Relaxed structures from a DFT study of interstitial H in amorphous In-Al oxide (In:Al = 2:1)

They can include metastable forms and reference structures, such as a clean host or a free molecule. Learned potentials proposed many of the starting structures, and made any amorphous part.

A periodic cell (Al20HIn40O90, charge +1), relaxed in r2SCAN:
151
Lattice="12.339 0 0 0 12.339 0 0 0 12.339" pbc="T T T"
O 8.696 2.666 0.035
O 9.078 12.121 0.217
In 0.398 3.034 0.412
O 2.037 4.334 0.636
Al 9.762 1.319 0.654
Al 5.157 12.26 0.811
O 6.399 1.176 0.976
O 12.319 11.034 1.014
O 3.647 0.586 1.432
O 11.162 3.987 1.408
O 2.906 6.874 1.383
O 7.531 8.178 1.38
Al 3.878 8.342 1.394
In 8.99 4.452 1.49
In 11.692 5.999 1.509
O 4.496 3.735 1.738
O 2.614 9.507 1.676
In 2.044 11.532 1.741
O 11.901 8.228 1.81
H 0.043 1.059 1.871
In 9.604 8.389 1.896
O 0.977 1.3 1.964
O 5.867 11.128 1.95
In 7.907 12.001 2.004
O 7.087 5.19 2.102
O 9.747 6.317 2.273
O 9.528 1.193 2.385
O 9.52 10.418 2.474
In 2.876 5.159 2.644
Al 5.835 4.227 2.816
O 4.918 8.162 2.77
In 4.008 1.994 2.946
O 0.817 5.763 2.997
In 6.717 7.175 3
In 1.277 8.373 3.006
In 11.427 11.121 2.993
O 1.084 10.641 3.526
O 9.035 3.879 3.623
O 5.87 2.697 3.724
O 4.907 5.452 3.702
O 2.651 3.404 3.92
In 5.633 10.905 4.023
O 2.967 0.572 4.104
In 10.193 2.226 4.099
O 12.033 3.203 4.106
O 2.755 7.298 4.125
O 7.612 11.847 4.072
O 11.637 0.492 4.221
In 1.116 1.705 4.172
O 9.742 8.14 4.21
O 6.908 9.143 4.197
Al 0.123 4.851 4.331
In 9.291 5.858 4.355
Al 4.179 8.301 4.357
In 8.767 10.156 4.525
O 3.782 9.983 4.563
O 7.409 6.528 4.946
O 11.197 5.838 5.016
O 0.477 8.381 5.014
O 10.86 10.339 5.077
Al 11.076 8.492 5.348
O 5.247 0.193 5.42
In 1.8 10.342 5.488
In 6.324 2.262 5.691
In 5.348 5.641 5.734
Al 3.482 0.733 5.835
O 1.085 4.974 5.805
O 4.975 7.69 5.793
In 2.009 6.918 6.031
O 1.816 1.609 6.188
In 6.956 8.405 6.195
In 11.239 12.14 6.244
O 10.34 1.735 6.263
In 2.581 3.551 6.342
O 6.717 4.215 6.284
O 4.337 2.221 6.558
O 8.522 9.737 6.599
O 7.501 0.859 6.741
O 3.519 5.438 6.726
O 5.921 10.252 6.735
Al 6.192 11.974 6.84
O 10.769 7.69 6.912
O 2.472 8.849 6.877
O 3.125 11.659 6.875
O 9.745 4.561 7.048
O 0.633 11.252 7.034
In 11.689 5.608 7.118
Al 10.405 2.953 7.54
In 7.895 5.302 7.602
In 4.138 9.884 7.684
O 0.991 6.854 7.875
O 7.101 7.212 7.879
O 12.013 3.582 7.967
O 10.484 11.13 7.96
Al 9.028 10.175 8.181
Al 1.925 11.857 8.297
O 5.635 0.085 8.454
O 2.813 3.429 8.555
Al 10.981 8.022 8.6
Al 1.752 8.449 8.567
In 7.798 1.254 8.784
In 4.471 1.949 8.789
O 6.359 2.884 8.815
O 0.033 9.068 8.889
O 9.551 2.4 9.004
O 5.433 5.426 9.022
In 3.245 5.499 8.956
Al 11.87 10.787 8.971
O 3.348 7.607 9.088
O 2.417 10.2 9.057
O 2.967 0.564 9.285
O 9.522 8.813 9.26
O 8.19 11.252 9.285
O 0.445 12.25 9.311
In 0.978 3.101 9.535
O 10.885 6.474 9.49
In 5.6 7.475 9.473
O 5.13 9.587 9.561
O 8.088 4.956 9.665
Al 6.436 4.28 9.895
O 1.341 5.269 10.05
In 6.246 11.349 10.225
Al 12.022 5.613 10.541
O 7.147 0.948 10.7
In 9.57 3.732 10.665
O 11.296 10.67 10.74
O 11.66 3.893 10.812
In 9.017 7.078 10.794
O 4.184 2.067 11.034
O 7.013 7.54 11.009
In 3.349 9.917 11.013
Al 3.009 0.743 11.069
O 3.878 5.616 11.079
O 1.451 1.871 11.201
In 9.216 10.534 11.22
O 1.731 8.56 11.328
O 6.272 3.703 11.545
O 4.596 11.733 11.524
In 0.13 12.327 11.455
O 7.221 10.227 11.749
In 2.152 6.457 11.816
O 2.117 11.664 11.804
O 9.53 5.428 11.934
Al 6.959 2.118 11.958
O 12.324 6.606 11.964
In 4.054 3.827 12.058
O 9.987 8.636 12.088
In 12.185 9.093 12.17
O 11.335 1.466 12.321
O 4.799 8.724 12.3
Al 6.598 8.697 12.304

A periodic cell (Al20HIn40O90, charge +1), relaxed in HSE06:
151
Lattice="12.339 0 0 0 12.339 0 0 0 12.339" pbc="T T T"
O 11.346 1.444 0.027
O 8.704 2.673 0.019
O 9.072 12.132 0.242
In 0.382 3.036 0.406
O 2.032 4.295 0.639
Al 9.757 1.332 0.667
Al 5.169 12.242 0.807
O 6.405 1.165 0.962
O 12.337 11.026 1.031
O 11.161 4.013 1.381
O 2.93 6.838 1.365
O 7.541 8.173 1.376
Al 3.876 8.319 1.393
O 3.673 0.548 1.47
In 8.997 4.476 1.479
In 11.711 6.008 1.531
O 4.499 3.71 1.732
O 2.626 9.493 1.701
In 2.059 11.521 1.74
H 0.074 1.038 1.84
O 11.919 8.226 1.824
In 9.61 8.407 1.905
O 0.999 1.285 1.963
O 5.902 11.143 1.965
In 7.913 12.027 2.031
O 7.085 5.179 2.104
O 9.759 6.339 2.257
O 9.502 1.227 2.393
O 9.545 10.425 2.494
In 2.868 5.122 2.613
Al 5.827 4.22 2.812
O 4.924 8.145 2.764
In 4.012 1.982 2.953
O 0.829 5.743 2.999
In 6.719 7.171 2.984
In 1.276 8.406 3.028
In 11.443 11.124 3.011
O 1.096 10.647 3.533
O 9.074 3.904 3.603
O 5.861 2.699 3.735
O 4.886 5.431 3.692
O 2.653 3.393 3.904
In 5.652 10.91 4.027
O 2.966 0.581 4.115
In 10.205 2.243 4.094
O 12.047 3.193 4.091
O 2.744 7.336 4.131
O 7.626 11.837 4.086
O 11.636 0.496 4.22
In 1.123 1.699 4.167
O 9.763 8.148 4.212
O 6.916 9.15 4.198
Al 0.137 4.836 4.332
In 9.305 5.875 4.332
Al 4.184 8.312 4.346
In 8.772 10.153 4.534
O 3.804 9.994 4.556
O 7.421 6.531 4.903
O 11.197 5.805 5.011
O 0.475 8.399 5.021
O 10.852 10.354 5.088
O 5.244 0.198 5.419
Al 11.081 8.515 5.361
In 1.828 10.347 5.486
In 6.296 2.279 5.705
In 5.338 5.648 5.707
Al 3.475 0.739 5.838
O 1.093 4.975 5.804
O 4.989 7.684 5.765
In 2.012 6.921 6.025
O 1.82 1.63 6.176
In 6.953 8.408 6.181
In 11.247 12.146 6.248
O 10.346 1.739 6.256
In 2.584 3.557 6.341
O 6.69 4.231 6.293
O 4.328 2.219 6.568
O 8.521 9.723 6.606
O 3.521 5.441 6.721
O 5.921 10.257 6.74
O 7.469 0.886 6.755
Al 6.178 11.983 6.843
O 10.775 7.686 6.909
O 2.499 8.851 6.871
O 3.132 11.662 6.878
O 0.654 11.28 6.988
O 9.736 4.568 7.058
In 11.685 5.606 7.098
Al 10.393 2.959 7.535
In 7.888 5.294 7.602
In 4.143 9.907 7.692
O 0.966 6.876 7.844
O 7.079 7.193 7.844
O 11.997 3.593 7.963
O 10.497 11.116 7.958
Al 9.037 10.163 8.185
Al 1.908 11.836 8.288
O 5.625 0.072 8.464
Al 1.761 8.446 8.544
O 2.799 3.442 8.552
Al 11.005 8.012 8.594
In 7.773 1.278 8.783
In 4.443 1.934 8.788
O 6.308 2.873 8.817
O 0.046 9.069 8.9
O 9.532 2.404 8.993
In 3.252 5.497 8.963
Al 11.84 10.765 9.017
O 5.423 5.442 9.054
O 3.325 7.59 9.103
O 2.432 10.19 9.055
O 2.941 0.562 9.267
O 9.547 8.806 9.256
O 8.2 11.232 9.297
O 0.443 12.203 9.32
In 0.963 3.149 9.527
O 10.88 6.49 9.516
In 5.628 7.478 9.459
O 8.06 4.91 9.642
O 5.133 9.566 9.552
Al 6.413 4.265 9.893
O 1.317 5.287 10.039
In 6.251 11.337 10.222
In 9.552 3.748 10.648
Al 12.007 5.618 10.56
O 7.154 0.939 10.69
O 11.638 3.898 10.808
In 9.05 7.128 10.824
O 11.28 10.675 10.772
Al 2.95 0.762 11.039
O 4.141 2.055 11.029
O 7.037 7.554 10.996
In 3.357 9.915 11.012
O 3.837 5.568 11.08
O 1.405 1.881 11.163
In 9.207 10.56 11.239
O 1.74 8.58 11.386
O 6.254 3.673 11.536
O 4.609 11.689 11.529
In 0.126 12.324 11.461
O 7.225 10.219 11.742
In 2.151 6.465 11.806
O 2.113 11.686 11.807
O 9.499 5.438 11.911
Al 6.971 2.105 11.951
O 12.335 6.595 11.985
In 4.046 3.803 12.063
O 10.001 8.662 12.109
In 12.197 9.106 12.206
O 4.803 8.711 12.305
Al 6.602 8.692 12.302

A periodic cell (Al20HIn40O90, charge -1), relaxed in r2SCAN:
151
Lattice="12.339 0 0 0 12.339 0 0 0 12.339" pbc="T T T"
O 8.711 2.621 0.124
O 9.097 12.079 0.202
Al 9.823 1.265 0.629
In 0.454 2.783 0.612
O 2.018 4.263 0.671
Al 5.195 12.219 0.818
O 6.463 1.107 1.002
O 12.322 10.954 0.959
O 2.989 6.818 1.324
O 3.71 0.587 1.412
O 11.171 3.885 1.417
O 7.584 8.194 1.394
Al 3.866 8.33 1.404
In 11.684 5.904 1.478
In 8.997 4.417 1.557
O 4.52 3.71 1.71
O 2.616 9.506 1.728
O 11.904 8.139 1.797
In 2.044 11.583 1.778
O 5.883 11.061 1.944
In 7.936 11.879 1.947
O 0.929 1.141 2.016
In 9.682 8.356 2.007
O 7.1 5.198 2.146
O 9.83 1.002 2.377
O 9.773 6.252 2.392
O 9.592 10.431 2.483
In 2.864 5.136 2.6
Al 5.818 4.24 2.801
O 4.945 8.174 2.764
In 11.397 11.542 2.791
In 4.024 1.983 2.929
O 0.831 5.741 2.954
In 6.762 7.209 3.005
In 1.193 8.496 3.038
O 0.993 10.702 3.52
O 9 3.759 3.645
O 5.879 2.712 3.71
O 4.865 5.455 3.668
O 2.683 3.395 3.891
In 5.656 10.931 4.03
O 7.639 11.896 4.015
O 3.041 0.531 4.089
In 1.151 1.694 4.066
In 10.265 2.201 4.127
O 12.068 3.226 4.105
O 2.72 7.381 4.083
O 6.959 9.195 4.199
Al 0.157 4.868 4.31
O 9.75 8.205 4.253
Al 4.16 8.35 4.322
O 11.67 0.539 4.375
In 9.26 5.693 4.51
In 8.833 10.239 4.542
O 3.788 10.032 4.552
O 7.401 6.535 4.93
O 11.219 5.861 4.967
O 0.457 8.435 5.054
O 10.842 10.427 5.219
O 5.282 0.209 5.427
Al 11.062 8.619 5.39
In 1.773 10.396 5.477
In 6.322 2.266 5.673
In 5.331 5.676 5.678
O 4.978 7.728 5.745
Al 3.489 0.736 5.828
O 1.144 5.017 5.753
In 2.068 6.938 6.007
O 1.838 1.626 6.095
In 6.985 8.43 6.175
O 10.329 1.826 6.301
In 2.58 3.552 6.337
O 6.629 4.221 6.275
In 11.283 12.226 6.356
O 4.343 2.215 6.569
O 8.513 9.794 6.621
O 7.514 0.881 6.74
O 3.546 5.441 6.727
O 5.935 10.274 6.724
O 9.507 4.652 6.799
O 2.491 8.873 6.845
O 10.759 7.75 6.943
O 3.159 11.672 6.894
Al 6.208 11.995 6.856
In 11.695 5.769 7.031
O 0.679 11.289 7.066
Al 10.311 3.146 7.479
In 7.74 5.265 7.688
In 4.164 9.869 7.663
O 1.042 6.882 7.838
O 7.061 7.239 7.86
O 11.792 3.975 7.968
O 10.52 11.175 8.049
Al 9.041 10.238 8.19
Al 1.967 11.796 8.35
O 5.666 0.124 8.465
Al 1.784 8.43 8.546
H 0.14 1.642 8.578
O 2.784 3.42 8.557
Al 10.931 8.043 8.653
In 7.792 1.302 8.787
In 4.45 1.963 8.797
O 9.471 2.548 8.946
O 6.352 2.924 8.857
O 0.043 9.016 8.917
In 3.252 5.46 8.959
O 2.492 10.129 9.049
O 5.492 5.429 9.055
O 3.393 7.573 9.057
Al 11.859 10.705 9.074
O 3.012 0.515 9.323
O 9.502 8.883 9.28
O 8.184 11.297 9.283
In 0.841 2.963 9.47
In 5.611 7.489 9.476
O 0.59 11.973 9.485
O 10.834 6.53 9.571
O 5.169 9.593 9.553
O 8.103 4.981 9.75
Al 6.447 4.283 9.991
O 1.364 5.296 10.028
In 6.268 11.367 10.224
Al 12.045 5.591 10.491
O 7.188 0.97 10.714
In 9.626 3.686 10.732
O 11.674 3.905 10.806
O 11.266 10.586 10.801
In 9.011 6.999 10.883
O 4.242 2.024 11.033
O 7.016 7.535 11.037
In 3.366 9.905 11.03
Al 3.029 0.719 11.11
O 3.884 5.541 11.069
In 9.221 10.451 11.226
O 1.526 1.803 11.326
O 1.76 8.523 11.348
O 4.654 11.708 11.533
In 0.182 12.264 11.525
O 6.292 3.682 11.621
In 2.15 6.409 11.799
O 7.228 10.225 11.764
O 12.319 6.574 11.95
O 2.196 11.597 11.856
Al 6.985 2.099 12.004
O 9.516 5.367 12.034
O 11.279 1.462 12.095
In 3.975 3.756 12.058
O 9.968 8.558 12.136
In 12.18 9.01 12.17
O 4.81 8.727 12.32
Al 6.611 8.695 12.333

A periodic cell (Al20HIn40O90, charge -1), relaxed in HSE06:
151
Lattice="12.339 0 0 0 12.339 0 0 0 12.339" pbc="T T T"
O 8.719 2.625 0.099
O 9.088 12.081 0.213
Al 9.818 1.27 0.625
In 0.458 2.762 0.642
O 2.024 4.217 0.687
Al 5.212 12.208 0.819
O 6.475 1.103 0.991
O 0 10.96 0.962
O 2.995 6.793 1.313
O 3.735 0.554 1.45
O 11.183 3.905 1.391
O 7.596 8.185 1.391
Al 3.862 8.309 1.403
In 9.011 4.433 1.542
In 11.707 5.909 1.508
O 4.534 3.684 1.705
O 2.628 9.501 1.745
O 11.922 8.145 1.81
In 2.057 11.579 1.776
O 0.949 1.133 2.028
In 9.697 8.365 2.022
O 5.923 11.075 1.957
In 7.954 11.898 1.97
O 7.107 5.185 2.155
O 9.827 1.012 2.373
O 9.789 6.261 2.383
O 9.618 10.438 2.497
In 2.862 5.1 2.574
Al 5.817 4.231 2.799
O 4.953 8.152 2.754
In 11.412 11.553 2.783
In 4.029 1.975 2.938
O 0.849 5.72 2.962
In 6.771 7.204 2.994
In 1.194 8.53 3.053
O 1.007 10.712 3.525
O 9.035 3.757 3.615
O 5.873 2.712 3.726
O 4.847 5.433 3.657
O 2.685 3.384 3.875
In 5.679 10.938 4.034
O 7.66 11.88 4.028
O 3.04 0.545 4.104
In 1.161 1.69 4.073
In 10.281 2.2 4.119
O 12.081 3.215 4.096
O 2.713 7.423 4.09
O 6.964 9.195 4.205
Al 0.172 4.853 4.314
O 9.775 8.221 4.25
Al 4.17 8.365 4.307
O 11.673 0.535 4.368
In 9.265 5.665 4.503
O 3.813 10.045 4.542
In 8.841 10.227 4.55
O 7.42 6.531 4.899
O 11.219 5.831 4.962
O 0.46 8.459 5.061
O 10.829 10.433 5.245
O 5.28 0.213 5.426
Al 11.07 8.634 5.401
In 1.795 10.397 5.477
In 6.292 2.282 5.691
In 5.318 5.679 5.652
O 4.989 7.718 5.713
Al 3.484 0.745 5.834
O 1.158 5.022 5.752
In 2.093 6.944 6.002
O 1.843 1.646 6.095
In 6.974 8.434 6.169
O 10.333 1.821 6.284
O 6.592 4.236 6.288
In 2.58 3.558 6.352
In 11.286 12.223 6.353
O 4.334 2.212 6.585
O 8.507 9.778 6.63
O 3.548 5.442 6.724
O 5.931 10.28 6.732
O 7.481 0.907 6.754
O 9.467 4.638 6.763
O 2.524 8.881 6.845
O 10.772 7.738 6.945
O 3.161 11.679 6.899
Al 6.193 12.003 6.861
In 11.718 5.775 7.009
O 0.693 11.31 7.033
Al 10.287 3.151 7.453
In 7.734 5.268 7.675
In 4.166 9.907 7.682
O 1.042 6.902 7.807
O 7.029 7.223 7.833
O 11.759 3.991 7.939
O 10.528 11.169 8.047
Al 9.047 10.235 8.191
Al 1.948 11.794 8.342
O 5.653 0.109 8.475
Al 1.796 8.433 8.528
H 0.15 1.659 8.578
O 2.769 3.434 8.56
Al 10.943 8.04 8.653
In 7.764 1.322 8.786
In 4.423 1.953 8.804
O 9.446 2.554 8.921
O 6.303 2.915 8.857
O 0.053 9.017 8.918
In 3.247 5.46 8.971
O 5.466 5.443 9.086
O 3.374 7.563 9.078
O 2.493 10.13 9.055
Al 11.841 10.693 9.097
O 2.991 0.514 9.316
O 9.521 8.888 9.279
O 8.19 11.286 9.29
In 0.813 2.99 9.466
In 5.62 7.492 9.469
O 0.574 11.964 9.478
O 10.825 6.553 9.605
O 5.166 9.58 9.552
O 8.073 4.953 9.718
Al 6.424 4.275 9.982
O 1.336 5.311 10.021
In 6.275 11.357 10.225
Al 12.026 5.595 10.512
O 7.188 0.965 10.704
In 9.594 3.706 10.699
O 11.633 3.911 10.771
O 11.264 10.588 10.82
In 9.031 7.037 10.917
O 4.211 2.014 11.035
O 7.03 7.539 11.027
In 3.368 9.908 11.036
Al 2.991 0.732 11.094
O 3.839 5.503 11.077
In 9.221 10.468 11.231
O 1.499 1.806 11.32
O 1.762 8.54 11.396
O 4.671 11.675 11.543
In 0.185 12.265 11.519
O 6.28 3.663 11.607
O 7.239 10.206 11.746
In 2.143 6.422 11.79
O 2.201 11.608 11.855
Al 6.992 2.092 11.994
O 9.474 5.366 12.01
O 12.325 6.557 11.976
O 11.293 1.443 12.127
In 3.969 3.737 12.066
O 9.984 8.577 12.154
In 12.187 9.024 12.197
O 4.813 8.717 12.325
Al 6.615 8.689 12.332

A periodic cell (Al20HIn40O90, charge +1), relaxed in r2SCAN:
151
Lattice="12.339 0 0 0 12.339 0 0 0 12.339" pbc="T T T"
O 8.68 2.635 0.115
O 9.028 12.055 0.21
Al 9.737 1.245 0.616
In 0.257 2.685 0.588
O 2.022 3.904 0.802
Al 5.14 12.261 0.816
O 12.285 10.975 0.905
O 6.412 1.143 0.993
O 2.955 6.827 1.306
O 3.655 0.666 1.386
O 11.154 3.938 1.401
O 7.566 8.211 1.393
Al 3.857 8.351 1.402
In 9.002 4.452 1.518
In 11.751 5.943 1.506
H 2.228 3.526 1.674
O 2.61 9.537 1.71
In 2.012 11.613 1.739
O 4.544 3.836 1.784
O 11.911 8.171 1.788
In 9.675 8.393 1.941
O 0.822 1.105 2.005
O 5.809 11.097 1.953
In 7.879 11.844 1.951
O 7.124 5.244 2.166
O 9.805 6.298 2.287
O 9.811 1.024 2.362
O 9.582 10.437 2.481
In 11.371 11.607 2.72
O 4.906 8.139 2.776
In 4.067 2.031 2.939
Al 5.877 4.281 2.882
In 3 5.415 2.889
O 0.867 5.709 2.976
In 6.759 7.242 3.033
In 1.185 8.574 3.026
O 0.979 10.736 3.511
O 9.043 3.839 3.633
O 5.91 2.733 3.751
O 2.669 3.453 3.823
O 4.968 5.489 3.817
In 5.625 10.934 4.045
O 7.62 11.862 4.018
O 3.046 0.587 4.068
In 1.137 1.668 4.064
In 10.24 2.226 4.129
O 12.072 3.193 4.089
O 2.726 7.334 4.094
O 9.768 8.143 4.221
O 6.932 9.183 4.187
Al 0.164 4.83 4.316
O 11.634 0.529 4.358
In 9.321 5.857 4.356
Al 4.163 8.334 4.355
In 8.826 10.201 4.525
O 3.747 10.007 4.564
O 11.225 5.793 5.012
O 7.449 6.556 4.969
O 0.484 8.421 5.049
O 10.83 10.345 5.2
O 5.266 0.22 5.432
Al 11.07 8.55 5.389
In 1.742 10.377 5.487
In 6.338 2.294 5.723
Al 3.491 0.754 5.812
O 1.135 4.989 5.782
O 4.965 7.733 5.789
In 5.408 5.699 5.862
In 2.021 6.938 6.036
O 1.83 1.62 6.102
In 6.964 8.435 6.181
O 10.308 1.754 6.308
O 6.763 4.234 6.328
In 11.208 12.142 6.283
In 2.569 3.543 6.36
O 4.341 2.24 6.566
O 8.5 9.755 6.606
O 5.913 10.278 6.695
O 7.51 0.87 6.755
O 3.533 5.447 6.751
Al 6.204 11.993 6.848
O 10.771 7.665 6.923
O 2.489 8.849 6.89
O 3.102 11.688 6.861
O 9.789 4.578 7.074
In 11.725 5.601 7.109
O 0.616 11.231 7.083
Al 10.428 2.964 7.572
In 7.964 5.319 7.629
In 4.138 9.935 7.657
O 7.003 7.162 7.823
O 1.014 6.835 7.875
O 12.048 3.579 7.975
O 10.461 11.149 7.997
Al 9.02 10.177 8.183
Al 1.927 11.857 8.31
O 5.623 0.078 8.458
O 2.781 3.401 8.563
Al 10.963 8.01 8.616
Al 1.756 8.446 8.571
In 7.813 1.261 8.793
In 4.465 1.945 8.799
O 6.355 2.879 8.825
O 0.034 9.044 8.869
Al 11.885 10.771 8.931
O 9.549 2.417 9.024
In 3.232 5.455 8.97
O 5.407 5.421 9.088
O 2.431 10.2 9.05
O 3.284 7.564 9.222
O 9.489 8.797 9.249
O 2.967 0.56 9.303
O 8.169 11.246 9.284
O 0.451 12.229 9.319
O 10.886 6.49 9.549
In 5.587 7.478 9.482
O 5.128 9.578 9.529
In 0.957 3.095 9.607
O 8.102 4.957 9.69
Al 6.452 4.272 9.904
O 1.35 5.268 10.077
In 6.25 11.349 10.227
Al 12.032 5.598 10.573
O 7.163 0.949 10.707
In 9.594 3.683 10.72
O 11.274 10.614 10.69
O 11.656 3.894 10.824
In 9.009 7.034 10.83
O 4.173 2.077 11.031
O 7.002 7.52 11.023
In 3.361 9.966 11.008
Al 2.981 0.768 11.09
O 3.818 5.524 11.124
O 1.415 1.821 11.235
In 9.211 10.479 11.185
O 1.712 8.653 11.328
In 0.12 12.255 11.429
O 4.618 11.729 11.525
O 6.305 3.686 11.56
In 2.215 6.643 11.682
O 7.212 10.207 11.745
O 2.138 11.66 11.812
O 11.17 1.412 12.03
Al 6.974 2.095 11.984
O 9.524 5.391 11.967
O 0.059 6.59 11.982
In 4.144 3.8 12.113
O 9.973 8.597 12.092
In 12.14 9.068 12.156
O 4.786 8.722 12.303
Al 6.596 8.682 12.32

A periodic cell (Al20HIn40O90, charge +1), relaxed in HSE06:
151
Lattice="12.339 0 0 0 12.339 0 0 0 12.339" pbc="T T T"
O 8.679 2.64 0.097
O 9.02 12.06 0.225
Al 9.728 1.255 0.615
In 0.261 2.662 0.633
Al 5.158 12.224 0.816
O 2.038 3.816 0.85
O 12.302 10.973 0.903
O 6.421 1.12 0.982
O 2.964 6.808 1.28
O 3.685 0.609 1.43
O 11.166 3.963 1.362
O 7.591 8.216 1.392
Al 3.863 8.33 1.396
In 9.014 4.473 1.512
In 11.769 5.954 1.511
O 2.633 9.527 1.734
In 2.029 11.6 1.736
H 2.218 3.504 1.754
O 4.6 3.799 1.762
O 11.929 8.179 1.796
O 0.805 1.063 2.014
In 9.699 8.417 1.956
O 5.856 11.095 1.972
In 7.899 11.865 1.982
O 7.137 5.247 2.193
O 9.825 6.318 2.273
O 9.809 1.042 2.362
O 9.616 10.456 2.502
In 11.398 11.646 2.702
O 4.916 8.103 2.767
In 4.079 2.026 2.925
Al 5.883 4.274 2.886
In 2.996 5.415 2.865
O 0.87 5.712 2.972
In 6.78 7.252 3.024
In 1.19 8.596 3.034
O 0.996 10.742 3.512
O 9.085 3.856 3.612
O 2.629 3.429 3.672
O 5.905 2.734 3.773
O 4.933 5.448 3.819
O 7.637 11.85 4.038
O 3.046 0.614 4.08
In 1.152 1.678 4.055
In 10.253 2.235 4.129
O 12.08 3.188 4.059
O 2.724 7.34 4.089
In 5.645 10.933 4.057
O 9.797 8.151 4.219
O 6.946 9.183 4.189
Al 0.183 4.816 4.304
In 9.341 5.872 4.333
Al 4.171 8.33 4.338
O 11.639 0.535 4.359
In 8.839 10.199 4.536
O 3.768 10.003 4.554
O 7.469 6.556 4.938
O 11.233 5.76 5.008
O 0.495 8.44 5.049
O 10.82 10.352 5.231
O 5.261 0.227 5.434
Al 11.084 8.57 5.398
In 1.764 10.377 5.482
In 6.303 2.309 5.745
Al 3.484 0.769 5.813
O 1.163 4.979 5.759
In 5.39 5.694 5.84
O 4.981 7.716 5.759
In 2.033 6.934 6.025
O 1.831 1.65 6.091
In 6.963 8.431 6.171
O 10.314 1.761 6.3
O 6.734 4.248 6.345
In 11.222 12.147 6.281
In 2.541 3.545 6.446
O 4.322 2.244 6.588
O 8.488 9.752 6.613
O 5.906 10.282 6.682
O 7.472 0.896 6.776
O 3.532 5.444 6.775
O 10.773 7.666 6.919
O 2.52 8.842 6.888
O 3.098 11.691 6.852
Al 6.188 11.997 6.852
O 9.785 4.591 7.09
In 11.723 5.604 7.082
O 0.628 11.242 7.056
Al 10.422 2.972 7.565
In 7.958 5.313 7.63
In 4.142 9.96 7.66
O 0.983 6.854 7.825
O 6.996 7.148 7.799
O 12.05 3.586 7.944
O 10.471 11.157 7.993
Al 9.026 10.191 8.178
Al 1.912 11.837 8.3
O 5.596 0.047 8.464
Al 1.758 8.44 8.547
O 2.767 3.409 8.601
Al 10.964 8.018 8.608
In 7.802 1.278 8.797
In 4.451 1.918 8.812
O 6.308 2.869 8.828
O 0.041 9.045 8.874
O 9.536 2.422 9.012
In 3.239 5.457 8.996
O 2.445 10.193 9.046
Al 11.867 10.758 8.954
O 5.395 5.448 9.137
O 9.502 8.822 9.244
O 2.938 0.563 9.281
O 3.225 7.548 9.275
O 8.176 11.258 9.278
O 0.454 12.192 9.328
In 5.634 7.486 9.475
O 5.135 9.546 9.505
In 0.918 3.157 9.613
O 10.857 6.532 9.582
O 8.071 4.913 9.668
Al 6.426 4.258 9.905
O 1.304 5.303 10.042
In 6.258 11.331 10.221
Al 12.004 5.622 10.58
O 7.154 0.943 10.693
In 9.559 3.705 10.702
O 11.263 10.618 10.705
O 11.604 3.925 10.782
In 9.043 7.082 10.872
Al 2.895 0.807 11.049
O 4.142 2.041 11.041
O 7.031 7.519 11.023
In 3.366 9.972 11.006
O 3.739 5.447 11.133
O 1.364 1.851 11.203
In 9.213 10.5 11.189
O 1.724 8.688 11.393
In 0.11 12.252 11.43
O 6.28 3.654 11.549
O 4.653 11.646 11.541
In 2.213 6.67 11.651
O 7.233 10.183 11.713
O 2.138 11.696 11.807
Al 6.973 2.079 11.979
O 9.479 5.397 11.957
O 0.065 6.596 11.988
O 11.182 1.401 12.063
In 4.127 3.757 12.128
O 9.992 8.624 12.111
In 12.148 9.08 12.18
O 4.802 8.701 12.305
Al 6.61 8.677 12.321
